ErBiS3 (space group Pnma); HSE06 hybrid DFT (remark: 4f levels left out); calculated bandgap 2.67 eV
Cr3Ru2InGe (space group P4/nmm); r2SCAN meta-GGA (remark: the magnetic order is undecided); net spin moment 0.00 Bohr magnetons per atom